the reaction Al(iPr-amd)(C2H5)2* → Al(C2H5)2* + iPr-amd* on Al/Cu-terminated θ-CuAl2(101), iPr-amd: N,N'-diisopropylacetamidinate; rev-vdW-DF2; aluminum-nitrogen distance in the activated complex (bond being broken) 2.86 Å; ν‡ (magnitude of the imaginary frequency, fixed slab) 64 1/cm; net Bader charge of the adsorbate at the transition state -0.51 e; zero-point energy correction to the forward activation energy -0.02 eV